First-principles data

According to HSE06 on r²SCAN geometries, an O atom (bonded to 1 Ga and 3 Zn; 3.24 Å from the defect) at an O vacancy holding two H (charge +2; as one H on metal and a hydroxyl; the missing O was bonded to 3 In and 1 Zn; nearest metals In at 2.0 Å, In at 2.3 Å, In at 2.4 Å, Zn at 2.4 Å and Zn at 3.0 Å) in InGaZnO4 in the amorphous state (remark: such values missed their lab check; a learned potential made the glass) has a quadrupole coupling C_Q of ¹⁷O of -2.44 MHz.